[r2SCAN meta-GGA] FrAlO2 (space group Fd-3m): enthalpy of formation = -2.70 eV/atom
[r2SCAN+rVV10] C16H16N2O2 (space group P-1): enthalpy of formation = -0.07 eV/atom
[r2SCAN+U+rVV10] Rb2VIBr5 (space group Imm2): enthalpy of formation = -1.32 eV/atom
[r2SCAN meta-GGA] Ba3Ag4Sn8 (space group C2/m): enthalpy of formation = -0.44 eV/atom
[r2SCAN meta-GGA] Sc3Pd2Ga (space group P4/mmm): enthalpy of formation = -0.83 eV/atom
[r2SCAN+rVV10] CH5N3 (space group P2_12_12_1): enthalpy of formation = -0.20 eV/atom
[r2SCAN+rVV10] Ta2NbTe6 (space group C2/m): enthalpy of formation = -0.46 eV/atom
[r2SCAN+rVV10] Y4SnSe2S (space group Imma): enthalpy of formation = -1.82 eV/atom
[r2SCAN+U+rVV10] K3AgCu2Cl8 (space group C2/m): enthalpy of formation = -1.32 eV/atom
[r2SCAN meta-GGA] BaCuOsO5 (space group C2/c): enthalpy of formation = -1.59 eV/atom
[r2SCAN meta-GGA] Zr3GeP (space group Cmcm): enthalpy of formation = -1.06 eV/atom
[r2SCAN meta-GGA] La2Pd3ZnSn4 (space group P-4m2): enthalpy of formation = -0.80 eV/atom
[r2SCAN+U] Sr2NiV11O22 (space group Pm): enthalpy of formation = -2.55 eV/atom
[r2SCAN meta-GGA] YCoC2 (space group Cmcm): enthalpy of formation = -0.35 eV/atom
[r2SCAN meta-GGA] Sr3Zn4Si2 (space group C2/m): enthalpy of formation = -0.40 eV/atom
[r2SCAN+U+rVV10] RaCoCl4 (space group I4_1/amd): enthalpy of formation = -1.91 eV/atom
[r2SCAN+rVV10] bismuth antimonide (BiSb) (space group Pmma): enthalpy of formation = 0.01 eV/atom
[r2SCAN meta-GGA] Zr2Rh3Al (space group P6_3/mmc): enthalpy of formation = -0.90 eV/atom
[r2SCAN meta-GGA] PrCu2In (space group Fm-3m): enthalpy of formation = -0.31 eV/atom
[r2SCAN+U] Na5Fe3F14 (space group P2_1/c): enthalpy of formation = -2.83 eV/atom
[r2SCAN meta-GGA] AgCdF4 (space group I4/mcm): enthalpy of formation = -1.92 eV/atom
[r2SCAN meta-GGA] Ag3Zn (space group C2/m): enthalpy of formation = -0.01 eV/atom
[r2SCAN meta-GGA] Cr2PdPt5 (space group Pbam): enthalpy of formation = -0.31 eV/atom
[r2SCAN meta-GGA] La2Pt4InGe3 (space group P-4m2): enthalpy of formation = -0.99 eV/atom